Computed values

Task: estimate the r2SCAN+rVV10 result for HCl adsorbed on fluorinated anatase TiO2(001), with 4.7 terminal F per nm² (adsorbed without dissociation, 0.78/nm²) (remark: not checked against measurements; the real surface's reconstruction is left out).
Answer: adsorption energy (negative if bound) -0.47 eV

Task: estimate the HISS result for Na at an interstitial site (Na_{i}) in α-quartz silicon(IV) oxide (spin magnetic moments of 1 and 0 μB in charge states 0 and -1, respectively, metastable in charge state -1) (remark: one charge is never the lowest (negative U); this method missed its lab check).
Answer: transition level above valence band (0/-1) 7.44 eV and transition level below conduction band (0/-1) 1.53 eV

Q: What does ωB97M-V//r2SCAN+rVV10 give for the reaction O-H* + HfCl4 → O-HfCl3* + HCl on 4H-SiC(0001), with one OH on each top Si atom (0.98 nm² cell) (remark: r2SCAN+rVV10 missed its lab check on barriers; an unconfirmed saddle; on the hexagonally stacked one of this polytype's two terraces)?
A: The activation barrier (from the adsorbed state) is 0.42 eV and the transition-state energy (relative to the separated reactants) is -0.85 eV.

Task: estimate the r2SCAN+rVV10 result for anatase TiO2 co-doped with 1 In and 1 V on Ti sites per 8 formula units (lowest arrangement found, stress-free, space group Cmm2, the ideal anatase cell's axes a ≤ b) (remark: not checked against measurements; includes local shifts around the defects).
Answer: mean polar displacement of Ti along a 0.000 Å, mean polar displacement of Ti along b 0.000 Å and mean polar displacement of Ti along c 0.006 Å

Task: estimate the r2SCAN meta-GGA result for a regular Si-O bond near the interface of HfO2/SiO2 on Si(001) (1.7 Å into the amorphous SiO2 from interface 1, the upper (001) face of Si against SiO2, total charge 0, reaction: among the atoms of Si-O + H2O, a step that breaks Hf-O and O-H and forms O-H and Si-O) (remark: one path at one site in one model; a more direct path may be much lower; not checked against measurements).
Answer: forward barrier 3.01 eV and reverse barrier 0.62 eV

Q: What does transition-state theory on optB88-vdW//r2SCAN+rVV10 (no better than guessing on published processes) give for the initial uptake of trichloro(cyclopentadienyl)hafnium after the inhibitor bis(dimethylamino)dimethylsilane (100 Pa; a full layer wherever it stays) on bare W(110) versus amorphous SiO2 with 4.1 OH per nm² (precursor at 10 Pa) (remark: r2SCAN+rVV10 missed its lab check on sticking probabilities; first steps on ideal surfaces, not a film's selectivity; one patch of a glass that a learned potential made; the slab has a lower form; this approach missed its lab check on selectivity; uptake on SiO2 may be too high; uptake on W(110) may be too high)?
A: The log10 of the uptake rate on W(110) over that on SiO2 (250 °C) is -6.2 and the log10 of the uptake rate on W(110) over that on SiO2 (350 °C) is -5.1.

Q: What does ωB97M-V//r2SCAN+rVV10 give for the reaction Ni* + 2 Cl* + 2 pyridine(g) → NiCl2(py)2(g) (py = pyridine) at the added Ni atom (originally bonded to 4 Cl) on NiCl2(10-14) with a single NiCl2 unit added (periodic surface cell, 1.44 nm² in area) (remark: not checked against measurements; a structure isn't fully relaxed; another spin state is close in energy)?
A: The overall reaction energy per atom removed is -1.18 eV.

Task: estimate the PBE0-D3(BJ) result for the gas-phase reaction Hf(NEt2)(OMe)3 → Hf(NEt2)(OMe)2 + OMe (remark: not checked against measurements).
Answer: bond dissociation enthalpy at 298 K 463.7 kJ/mol and reaction entropy at 298 K and 1 bar 168 J/(mol K)